DFT results

formula, system, method, remark, Gibbs energy barrier at 25 °C (largest rise from the reactants or any minimum reached first) [kJ/mol], "log10 of the Eyring rate per bond in s⁻¹ (25 °C, 1 mol/L of etchant)", "log10 of the second-order Eyring rate constant per bond in L mol⁻¹ s⁻¹ (25 °C, dilute limit)"
OH⁻-induced rupture of the Ge-O linkage in the GeH(SiH3)2-OH cluster (a model of SiGe) in aqueous solution, "3 additional explicit water molecules, 1 M etchant, associative mechanism", ωB97M-V/SMD//B3LYP-D4, this method missed its lab check, 36.9, 6.3, 6.3